DFT results

Pd7Zn (I4/mmm); r²SCAN; ΔEf -0.19 eV per atom
Al3PBi2 (P3m1); SevenNet-l3i5 (machine-learned potential); ΔEf -0.08 eV per atom
VPtS2Se2 (P3m1); r2SCAN-L (remark: doubtful: it includes the strain energy of another functional's geometry); ΔEf -0.61 eV per atom
Na2FeBr4 (Cmmm); WC (remark: doubtful: it includes the strain energy of another functional's geometry); ΔEf -1.15 eV per atom
BeZnSeTe (R3m); r²SCAN; ΔEf -0.68 eV per atom
HfZr3Al4 (Cm); optB88-vdW (remark: doubtful: it includes the strain energy of another functional's geometry); ΔEf -0.46 eV per atom
SrWS4 (I41/a); r²SCAN; ΔEf -1.18 eV per atom
MgYNi2Ga2 (P-3m1); PET-OMat-S (machine-learned potential); ΔEf -0.49 eV per atom